Calculated properties

Crystal; Space group; Case; Method; Remark; Result
CoNi5; P4/mmm; under biaxial strain of +1.5% in the (001) plane; DFT-PBEsol; -; "DOS within ~0.2 eV of EF 1.415 states/eV per atom; spin polarization around the Fermi energy -76.56 %; maximum spin magnetic moment on a single atom 1.723 Bohr magnetons; energy relative to the unstrained structure 4.469 meV/atom; mean in-plane stress σ∥ (positive = tensile) 4.284 GPa"
Mo2CoB2; Immm; -; mBEEF; -; DOS within ~0.2 eV of EF 0.531 states/eV per atom
NiAl2S4; C2/m; -; DFT-PBEsol; "not the ground state; doubtful"; DOS within ~0.2 eV of EF 0.445 states/eV per atom
CdCr2VO6; R3; -; DFT-PBEsol; -; "DOS within ~0.2 eV of EF 0.498 states/eV per atom; spin polarization around the Fermi energy 99.99 %; maximum spin magnetic moment on a single atom 2.507 Bohr magnetons"
FePdB2; Imma; -; DFT-PBEsol; -; "DOS within ~0.2 eV of EF 0.502 states/eV per atom; spin polarization around the Fermi energy -48.05 %; maximum spin magnetic moment on a single atom 0.868 Bohr magnetons"
MnPdNi5; Imm2; -; DFT-r2SCAN; -; "DOS within ~0.2 eV of EF 0.858 states/eV per atom; spin polarization around the Fermi energy -67.19 %; maximum spin magnetic moment on a single atom 3.735 Bohr magnetons"
YScNb3C4; Cm; under biaxial strain of +2.4% in the (001) plane; DFT-r2SCAN; -; "DOS within ~0.2 eV of EF 0.346 states/eV per atom; energy relative to the unstrained structure 20.37 meV/atom; mean in-plane stress σ∥ (positive = tensile) 9.557 GPa"
YCo2NiGa4; R-3m; -1.5% uniaxial deformation along [0001]; DFT-HSE06; -; "DOS within ~0.2 eV of EF 0.370 states/eV per atom; energy relative to the unstrained structure 1.609 meV/atom; uniaxial stress (tension positive) -2.214 GPa"
Ni3Pd2Cu; P-3m1; at 3 GPa; r2SCAN+SOC; -; "DOS within ~0.2 eV of EF 0.727 states/eV per atom; maximum spin magnetic moment on a single atom 0.973 Bohr magnetons; largest absolute orbital contribution to an atom's magnetic moment 0.063 Bohr magnetons"
UPd5Al2; I4/mmm; under biaxial strain of +0.75% in the (110) plane; DFT-r2SCAN; -; "DOS within ~0.2 eV of EF 0.502 states/eV per atom; spin polarization around the Fermi energy 58.89 %; maximum spin magnetic moment on a single atom 2.255 Bohr magnetons"
Nb5Co; Cmmm; -; DFT-r2SCAN; -; DOS within ~0.2 eV of EF 0.905 states/eV per atom
CeCoSi2; Cmcm; -; DFT-r2SCAN; -; DOS within ~0.2 eV of EF 0.825 states/eV per atom